{"formula": "(1̄11)-oriented monoclinic ZrO₂ after surface hydroxylation (4.5 × 10¹⁴ OH/cm² in bridging sites)", "case": "surface Zr atom (bonded to 7 O, and to O of the adsorbate; 1.2 Å below the adsorbate-free surface's top heavy atom) beside intact adsorbed CoCp(CO)2, surface coverage 0.75 nm⁻²", "xc": "r²SCAN ΔSCF on r²SCAN+rVV10 geometries", "remark": "its lab check passed, but had no case like this; its calibration, in a metal, may not carry over; less sure, as electrons probably drifted into a level that the hole pulls down; less sure for a transition metal in a compound", "Zr 3d5/2 core-level binding energy (CLBE, from the surface's pre-adsorption vacuum level, aligned to one measured peak) [eV]": 186.59}
{"formula": "amorphous HfO₂ with 6.7 OH groups/nm²", "case": "Cl atom (bonded to Hf of the surface) of reacted GeCl4 (split into Cl3Ge (on O) and Cl (on Hf)), surface coverage 0.84 nm⁻²", "xc": "r²SCAN+rVV10", "remark": "one small patch, and a learned potential made the glass; other products may be lower", "adsorbate–surface Cl–Hf bond length [Å]": 2.51, "perpendicular height above the outermost heavy atom of the adsorbate-free substrate [Å]": 0.8}